DFT results

| formula | space group | system | functional | distance between oxygen and its closest atom in the bulk, charge +2 [Å] | Löwdin charge of O in the bulk, charge state +2 [e] |
|---|---|---|---|---|---|
| SiC | F-43m, cubic | substitutional O on the C site at the Si-core 90° Shockley partial, Burgers vector 1/6⟨112⟩, line along ⟨110⟩, glide plane (111), core structure: glide set, with the double-period reconstruction, one defect per 12.3 Å of line | r²SCAN | 2.00 | -0.68 |